{"compound": "AgInP2SeS5", "space_group": "P1, triclinic", "method": "PET-MAD-S 1.6+D3(BJ) (machine-learned potential)", "E_form [eV/atom]": -0.48}
{"compound": "PdAuAg2Si6", "space_group": "P2, monoclinic", "method": "SCAN+rVV10", "remark": "doubtful: it includes the strain energy of another functional's geometry", "E_form [eV/atom]": 0.15}
{"compound": "AlPO2Se2", "space_group": "P1, triclinic", "method": "r²SCAN", "E_form [eV/atom]": -1.54}
{"compound": "PbB2S4", "space_group": "I422, tetragonal", "method": "MACE-MPA-0 (machine-learned potential)", "E_form [eV/atom]": -0.48}
{"compound": "NbV2C", "space_group": "Cmcm, orthorhombic", "method": "PET-OMat-S (machine-learned potential)", "E_form [eV/atom]": -0.36}
{"compound": "K2Sc2Bi2S", "space_group": "I4/mmm, tetragonal", "method": "HSE", "remark": "doubtful: it includes the strain energy of another functional's geometry", "E_form [eV/atom]": -1.11}
{"compound": "Rb2KI3Br6", "space_group": "C2/m, monoclinic", "method": "HSE", "E_form [eV/atom]": -1.04}
{"compound": "ordered GaTe0.5Se0.5", "space_group": "P3m1, trigonal", "method": "r2SCAN+D3(BJ)", "E_form [eV/atom]": -0.52}
{"compound": "FePtGa2", "space_group": "P4/mmm, tetragonal", "method": "SevenNet-0 (machine-learned potential)", "E_form [eV/atom]": -0.34}
{"compound": "PtGe2SSe2", "space_group": "P3m1, trigonal", "method": "r²SCAN", "remark": "doubtful: it includes the strain energy of another functional's geometry", "E_form [eV/atom]": -0.08}
{"compound": "CuAgCdSnSe2Te2", "space_group": "P1, triclinic", "method": "GGA-PBEsol", "E_form [eV/atom]": -0.24}
{"compound": "Ti17O47", "space_group": "P2/m, monoclinic", "method": "GGA-PBEsol", "E_form [eV/atom]": -1.97}